{"compound": "α-quartz silicon(IV) oxide(0001)", "space_group": "P3_221", "system": "9.1 Å film", "method": "DFT-PBE", "remark": "doubtful: it includes the strain energy of another functional's geometry", "surface formation energy [J/m²]": 2.23, "expt.": "SiO2 (quartz, P3121): mean surface energy = 0.78 J/m² (powder)"}
{"compound": "hcp cobalt metal(10-10)", "system": "8.6 Å film", "method": "SevenNet-l3i5 (machine-learned potential)", "surface formation energy [J/m²]": 2.05, "expt.": "Co (β (HCP), P63/mmc): mean surface energy = 2.1 J/m²"}
{"compound": "ordered Hf0.5Zr0.5O2(100)", "space_group": "Pmmn", "system": "7.1 Å film", "method": "DFT-PBEsol", "surface formation energy [J/m²]": 1.14}
{"compound": "rock salt titanium(IV) carbide(001)", "system": "12.9 Å film", "method": "DFT-PBEsol", "surface formation energy [J/m²]": 1.86, "expt.": "TiC (Fm-3m): mean surface energy = 1.19 J/m² (polycrystal)"}
{"compound": "rock-salt AgCl", "space_group": "Fm-3m", "system": "(110) surface, 15.4 Å film", "method": "PET-OMAD-S+D3(BJ) (machine-learned potential)", "surface formation energy [J/m²]": 0.68}
{"compound": "ordered TiSi0.5Ge0.5(100)", "space_group": "C2/m", "system": "8.7 Å film", "method": "WC", "remark": "doubtful: it includes the strain energy of another functional's geometry", "surface formation energy [J/m²]": 1.27}
{"compound": "GaBSb2(11-20)", "space_group": "R3m", "system": "4.0 Å film", "method": "DFT-r2SCAN", "surface formation energy [J/m²]": 0.43}
{"compound": "zinc-blende AlP", "space_group": "F-43m", "system": "(110) surface, 7.7 Å film", "method": "CHGNet 0.3.0 (machine-learned potential)", "surface formation energy [J/m²]": 0.53}